With HSE06, we obtain for the Zn_Al–Hf_Al complex in α-aluminum oxide (R-3c) (charge +1, spin 1/2, about C1 symmetry, nucleus: O with 2 Al at 1.86 to 1.88 Å, 1 Hf at 2.09 Å and 1 Zn at 2.12 Å, 3.99 Å from the atom with the most spin) (remark: HSE06, which gave the structure, may spread the hole too far) a ¹⁷O isotropic hyperfine coupling constant of -18.9 MHz, an axial component of the ¹⁷O hyperfine tensor, (A∥ − A_iso)/2 of -18.1 MHz, a quadrupolar coupling constant χ of oxygen-17 of 2.93 MHz, an electric field gradient asymmetry parameter of 0.71, a local spin population from Voronoi analysis of 0.106 electrons and a N_s↑ − N_s↓ in the atom's PAW sphere of 0.003 electrons.
With optB88-vdW//rev-vdW-DF2, we obtain for CH3CH(CH3)N on the mixed cobalt/silicon-terminated CoSi2 (110) surface (remark: the same calculation in rev-vdW-DF2 missed its lab check) a formation energy relative to CH4(g), NH3(g) and H2(g) of 0.88 eV.
With PBEsol on HSE06 geometries, we obtain for the point defect Ag_In in c-indium(III) oxide (charge -1, spin 1/2, on the In site with 6 O at a mean 2.19 Å, about C2 symmetry, nucleus: In with 6 O at 2.09 to 2.22 Å, 3.43 Å from the atom with the most spin, mean of 2 alike) (remark: the isotropic part lacks core polarization) an isotropic hyperfine coupling constant a_iso for ¹¹⁵In of -18.6 MHz and a b(¹¹⁵In) (A∥ = a + 2b) of 0.38 MHz.
With harmonic transition-state theory on r2SCAN+rVV10//rev-vdW-DF2, we obtain for CH3N(CH2)CH3(ads) → CH3N(CH)CH3(ads) + H(ads) on RuAl(110) with mixed Al/Ru termination (remark: the same calculation in rev-vdW-DF2 missed its lab check on barriers; the slab's lower magnetic state isn't used) a lg(k_fwd/s⁻¹) at 200 °C of 11.7, a lg(k_fwd/s⁻¹) at 300 °C of 11.9, a lg(k_fwd/s⁻¹) at 400 °C of 12.1 and a log10 k_b (s⁻¹ per site, unit coverages) at 300 °C of 7.1.
Calculations on the recoil ejection of SiBr from the surface of Si(100)-(2×1):H surface (one H per dimer atom) after substitution of Br for H at 0.8 sites/nm² (surface-normal impulse toward the vacuum on all of SiBr, linked to the slab by 3 Si–Si bonds, its Si located 2.08 Å below the uppermost atom, 1.18 nm² cell at 0 K) with RPBE on r2SCAN geometries (remark: the same calculation in r2SCAN missed its lab check on differences between elements' cohesive energies) yield an E_removal (neutral SiBr to infinite separation, unrelaxed) of 5.65 eV.
Calculations on ZrO2 in the antipolar orthorhombic phase, space group Pbca (No. 61) (polar-phase (101) in-plane lattice, ε_∥ = -2%, this phase in its lowest-energy epitaxial orientation) with LDA (remark: not checked against measurements) yield a total energy relative to the ferroelectric orthorhombic (Pca2_1) film of -21.9 meV per formula unit.
Calculations on the homogeneous gas reaction in which GaF3 and SiCl4 swap ligands to yield GaClF2 and SiCl3F with transition-state theory with Eckart tunneling on ωB97M-V//ωB97X-D3(BJ) (remark: not checked against measurements; overstated, as the saddle lies below the reactants) yield a base-10 logarithm of the limiting high-pressure rate constant k_∞ in cm³ molecule⁻¹ s⁻¹ at 100 °C of -12.9, a base-10 logarithm of the limiting high-pressure rate constant k_∞ in cm³ molecule⁻¹ s⁻¹ at 200 °C of -13.2, a base-10 logarithm of the limiting high-pressure rate constant k_∞ in cm³ molecule⁻¹ s⁻¹ at 300 °C of -13.3 and a base-10 logarithm of the limiting high-pressure rate constant k_∞ in cm³ molecule⁻¹ s⁻¹ at 400 °C of -13.4.
With HSE06, we obtain for Au on Sn's site in rutile SnO2 (P42/mnm) (net spin 1 μB at charge 0 and 2 μB at charge -1) (remark: the spin is unsure; such values missed their lab check) a free-to-bound emission linewidth at 0 K (hole capture in charge state -1) of 0.49 eV.
With optB88-vdW//rev-vdW-DF2, we obtain for the dissociation of adsorbed IrCl(CO)3 into adsorbed Ir(CO)3 and Cl on C2H5-precovered Al/Ir-terminated IrAl(110) (3.9 C2H5/nm²) (slab area 1.02 × 10⁻¹⁴ cm² per cell) (remark: the same calculation in rev-vdW-DF2 missed its lab check on clean surfaces' barriers; the saddle has no imaginary mode on a rigid slab) an intrinsic activation energy of the surface step, from the adsorbed reactant of 0.28 eV.
With r2SCAN on r2SCAN+rVV10 geometries, we obtain for one N2 molecule in amorphous GeSe2 (at one cell's bottleneck, centred 2.4 Å from the nearest atom of the undisturbed glass, closest contact N to Se 2.90 Å) (remark: not checked against measurements; a learned potential made the glass; counted from a lower form of the glass; the top is approximate, as no saddle converged) a bottleneck energy of the easiest diffusion path through the glass, relative to the most stable site of 1.10 eV.
Calculations on a Ga atom (bonded to 4 O; 2.59 Å from the defect) at interstitial H (charge +1; as a hydroxyl; nearest metals Ga at 2.3 Å, Ga at 2.4 Å, Ga at 2.5 Å, Ga at 2.6 Å and Ga at 3.4 Å) in amorphous Ga-Zn-O with Ga:Zn = 5:1 with LAK on r2SCAN geometries (remark: such values missed their lab check; a learned potential made the glass; includes a lasting rearrangement of the glass) yield a quadrupole interaction constant C_Q of the ⁷¹Ga nucleus of 22.9 MHz.
With harmonic transition-state theory on rev-vdW-DF2, we obtain for the reaction Si2H6* → 2 SiH3* on Co/Si-terminated CoSi(100) precovered with 3.4 CH2CHCH2 per nm² (1.17 nm² cell) (remark: this method missed its lab check on clean surfaces' barriers; the layer rearranges into a higher form than its reference, and a lower one may exist; only an estimate, as no saddle converged) a log10 k_b (s⁻¹ per site, unit coverages) at 300 °C of 3.4 and a log10 of the reactive sticking probability at 300 °C, assuming no blocking by the layer of -0.1.
Calculations on the point defect Cr_i in germanium-I (at the measured lattice, charge +1, spin 5/2, about Td symmetry, nucleus: Ge with 4 Ge at 2.45 to 2.51 Å and 1 Cr at 2.86 Å, 2.86 Å from the atom with the most spin, mean of 6 alike) with HSE06 (remark: the isotropic part lacks core polarization) yield an a_iso(⁷³Ge) of -1.35 MHz and a uniaxial part (A∥ − A_iso)/2 of the Ge-73 hyperfine tensor of -0.59 MHz.
Calculations on a free-standing 0.98 nm diameter [001] nanowire of Cu3Al (Pmmn) (with the a axis shorter than b, 28 atoms per repeat, as Al7Cu21, 300 K, current along the wire) with r2SCAN (remark: not checked against measurements) yield a conductance in the ballistic limit of 4.92 G₀, a ballistic conductance normalised to cross-sectional area of 0.506 ×10¹⁵ S/m², a conductance per unit cross section relative to bulk in the ballistic limit of 0.536 and a relative conductivity σ/σ_bulk (constant-τ approximation, same τ for both) of 0.351.
Calculations on grain boundary diffusion of H along the Σ5 (310)[001] symmetric tilt grain boundary in fcc Au with r2SCAN (remark: this method missed its lab check) yield an E(substitutional H) − E(most stable H state there) of 0.05 eV and an energy of interstitial H above the most favourable H configuration there of 0.00 eV.
With r2SCAN, we obtain for an O atom (bonded to 3 In; 3.73 Å from the defect) at an O vacancy holding two H (charge +2; as one H on metal and a hydroxyl; the missing O was bonded to 3 In and 1 Ga; nearest metals Ga at 1.8 Å, In at 2.2 Å, In at 2.5 Å, In at 2.8 Å and In at 3.6 Å) in amorphous In-Ga-Zn oxide (In:Ga:Zn = 10:1:1) (remark: such values missed their lab check; a learned potential made the glass; includes a lasting rearrangement of the glass) a ¹⁷O NMR quadrupolar coupling parameter C_Q of 5.75 MHz and a quadrupolar asymmetry parameter η_Q of 0.62.
With HSE06 at r2SCAN's lattice, we obtain for the O_N–B_Al complex in 2H-aluminum nitride (charge 0, Cs symmetry, local vibrational mode: the only one, mostly of atoms other than the defect's B and O, in a phonon gap) (remark: its lab check passed, but had no case like this) a vibrational frequency in the harmonic approximation of 594 cm⁻¹.
With PBEsol, we obtain for wurtzite GaN with Be on 25% of the cation sites and Ge on 25% of the cation sites (stress-free, one quasi-random Ga24Be12Ge12N48 cell) (remark: not checked against measurements) a static dielectric constant perpendicular to c at fixed strain of 10.55 and a static dielectric constant along c at fixed strain of 11.63.
With RPBE on rescaled r2SCAN geometries, we obtain for a suspended (111)-oriented film, 1.12 nm in thickness, of OsAl (Pm-3m) (13 atomic layers, Al-terminated on both sides, T = 300 K, transport along [10-1]) (remark: not checked against measurements) a ballistic-limit G/W of 11.2 G₀/nm, a ballistic conductance normalised to cross-sectional area of 0.765 ×10¹⁵ S/m², a conductance per unit cross section relative to bulk in the ballistic limit of 0.574 and a relative conductivity σ/σ_bulk (constant-τ approximation, same τ for both) of 0.288.
With r2SCAN+rVV10, we obtain for the reaction SiMe3(NMe2) → SiMe3* + NMe2* (dissociative adsorption) on bare Ni(111) facet (slab model with a 0.83 nm² lateral cell) (remark: other bonds change too; the saddle covers only part of the step; the saddle may be that of another motion) a zero-point energy correction to the activation energy from the adsorbed state of -0.04 eV and a change in the transition-state energy on including ZPE, versus separated reactants of -0.06 eV.
Calculations on a perovskite BaTiO3 supercell of 8 formula units with 1 Ba replaced by La and another 1 by Na (minimum-energy configuration among those sampled, fully optimized, Cm symmetry, a ≤ b ≤ c in pseudocubic notation) with r2SCAN+rVV10 (remark: not checked against measurements) yield a lattice parameter a of 3.955 Å, a unit-cell dimension b of 3.978 Å, a c-axis lattice constant of 3.978 Å, a V/Z of 62.59 Å3, an avg. ∠M–X–M (X = anion linking MX₆ octahedra) of 172.5 deg and a maximum absolute deviation of the lattice angles α, β, γ from 90° of 0.2 deg.
With DD-PBE0 on HSE06 geometries, we obtain for the point defect V_Si in ZrSiO4 (zirconium orthosilicate) (I41/amd) (charge 0, spin 1, about C1 symmetry, nucleus: Zr with 8 O at 2.03 to 2.46 Å, 3.39 Å from the atom with the most spin) (remark: a lower, rearranged state exists; the state is in doubt; the isotropic part is numerically unsure by about 3 MHz; the isotropic part lacks core polarization) an isotropic component of the ⁹¹Zr hyperfine tensor of -2.69 MHz.
Calculations on Al substituting for Ni at the coincidence interface of Si-terminated NiSi2(111) with Ti-terminated TiN(111) (one solute atom per 0.88 nm², matched at 7:12 surface cells, rotated by 10.9°, TiN strained by -2.8% and -2.8%) with r2SCAN (remark: this method missed its lab check; an idealized interface, with no sites tried inside the TiN; the conductor would break within itself first) yield an effect of solute on work of separation, per solute atom, Rice-Wang (positive = cohesion-enhancing, negative = embrittling), NiSi2-side fracture surface carrying the solute of 0.19 eV and a ΔW_sep/A, solute on the NiSi2 fracture surface of 0.03 J/m².
Calculations on a C atom (bonded to N and 3 C; one of 2 alike) of intact adsorbed SiH2(NHtBu)2 on fluorinated monoclinic HfO2(-111) with a surface F density of 18.3 × 10¹⁴ cm⁻² (adsorbate coverage of 0.76 per nm²) with HSE06 ΔSCF on r2SCAN+rVV10 geometries (remark: its lab check passed, but had no case like this; the surface is metastable, as it has a lower form; a bond of the surface opens) yield a C 1s core-level binding energy (CLBE, from the surface's pre-adsorption vacuum level, aligned to one measured peak) of 291.50 eV.
Calculations on the point defect Zn_i in Ta5N6 (P63/mcm) with PBEsol on r2SCAN geometries (remark: not checked against measurements) yield a dissolution energy of Zn, referenced to bulk Zn of 2.39 eV.
With HSE06, we obtain for an O vacancy near the interface of SiO2 on polar Al0.25Ga0.75N surfaces (5.6 Å on the a-SiO2 side of interface 1, Al0.25Ga0.75N(0001) metal face, site bonded to 2 Si atoms) (remark: one site in one model; not converged with the cell's size; this method missed its lab check; includes rebonding) a vertical charge transition level above the Al0.25Ga0.75N VBM (charge +1 → +2) of 0.57 eV, a reorganisation energy released in charge state +2 after vertical charge transition from +1 of 2.22 eV and a configuration coordinate displacement ΔQ for the +2/+1 transition of 21.3 amu^½ Å.
With r2SCAN with a full core hole, we obtain for an O atom (neighbours In at 2.07 Å (which has 5 O), In at 2.10 Å (5 O), In at 2.12 Å (6 O), Zn at 2.19 Å (4 O)) in amorphous In-Zn-O with In:Zn = 5:1 (defect-free quenched configuration #4, spectral broadening 1 eV, measured ZnO peak used as the energy calibration standard) (remark: not checked against measurements; a learned potential made the glass) an O K-edge σ_abs at peak 1 of 2 of 1.10 Mb and a maximum cross-section σ_max of O K-edge absorption peak 2 of 2 of 0.58 Mb.
With ωB97X-D3(BJ), we obtain for the gas-phase abstraction Ti(N(CH3)2)2Cl2 + SiCl3 → Ti(N(CH3)2)2Cl + SiCl4 a Ti–Cl interatomic distance for the bond that reacts in the first reactant of 2.23 Å, a Mayer bond order of the reacting Ti-Cl bond in the first reactant of 1.03 and a Hirshfeld charge q_Ti in reactant 1 of 0.45 e.
With r2SCAN, we obtain for an O atom (bonded to 2 In and 2 Zn; 3.03 Å from the defect) at an O vacancy (charge +2; the missing O was bonded to 3 In; nearest metals In at 2.1 Å, In at 2.5 Å, In at 2.8 Å, Zn at 3.0 Å and Zn at 3.3 Å) in amorphous In-Zn-O with In:Zn = 2:1 (remark: such values missed their lab check; a learned potential made the glass; includes a lasting rearrangement of the glass) a ¹⁷O NMR quadrupolar coupling parameter C_Q of 3.44 MHz and a quadrupolar asymmetry parameter η_Q of 0.80.
With ωB97M-V/SMD//B3LYP-D4, we obtain for Si-Ge bond oxidation by H2O2 + HCl in water (SiGe, cluster model SiH(GeH3)2-GeH3) (one-step oxidation mechanism, with 3 additional explicit waters, etchant as a preformed complex at 1 M) (remark: this method missed its lab check; ωB97M-V's barriers for Ge and SiGe are far above those from measured etch rates) an activation free energy at 25 °C (largest rise from the reactants or any earlier minimum) of 141.2 kJ/mol and a log10 of the Eyring rate constant per bond (s⁻¹) at 25 °C and 1 M preassociated etchant of -11.9.
Calculations on gaseous AcOnBu (name: butyl acetate) with binary-encounter-Bethe (BEB) theory on G0W0 levels//ωB97X-D3(BJ) (remark: not checked against measurements) yield an electron-impact TICS at 100 eV of 18.9 Å², an electron-impact TICS at 200 eV of 15.3 Å², an electron-impact TICS at 500 eV of 9.16 Å² and an electron-impact TICS at 1000 eV of 5.59 Å².
Calculations on HfO2 in the non-polar Pbcn orthorhombic phase with Sr at 3.12% of the cation sites and O vacancies at 1.56% (charge-compensating) plus 1.56% (uncompensated) of the O sites (cell and ions relaxed to zero stress, single Hf31SrO62 SQS cell) with HSE06 on r2SCAN+rVV10 geometries (remark: not checked against measurements) yield a calculated energy band gap (counting any defect levels) of 2.45 eV.